First-principles data

At the HSE06 hybrid DFT level, ordered Zn0.25Hg0.75Se (space group Cm) shows a theoretical band gap of 0.4 eV.

According to HISS+SOC, L12 NbAl3 has a theoretical band gap of 0.0 eV. Measurements on NbAl3 (phase not stated) find a band gap of 0 eV (metallic, no gap).

At the HSE06 hybrid DFT level, NiSe6IBr (space group P1) shows a theoretical band gap of 1.7 eV.

At the HSE06 hybrid DFT level, ordered Sc2Hf0.5Zr0.5N2 (space group C2/m) shows a theoretical band gap of 0.0 eV.